Q: What does PBEsol on HSE06 bands + spin-orbit coupling give for positive charge carriers (holes) in InAl2N3 (Cmc21, no. 36) (remark: Along at least one direction, the mobility isn't converged)?
A: The 300 K drift mobility is 21 cm²/(V s), the weighted mobility (T = 300 K) is 63 cm²/(V s), the diffusion coefficient D at 300 K is 0.54 cm²/s, the momentum relaxation time at 300 K is 24 fs, the conductivity effective mass at 300 K is 2.0 m₀ and the total density-of-states effective mass at 300 K is 2.1 m₀.

Q: What does PBEsol on HSE06 bands + spin-orbit coupling give for holes in InAl3P4 (P-43m)?
A: The 300 K drift mobility is 92 cm²/(V s), the weighted mobility (T = 300 K) is 180 cm²/(V s), the diffusion coefficient D at 300 K is 2.4 cm²/s, the momentum relaxation time at 300 K is 39 fs, the relative contribution of the acoustic branches to electrical resistivity (nearest 5%) is 25 and the conductivity effective mass at 300 K is 0.75 m₀.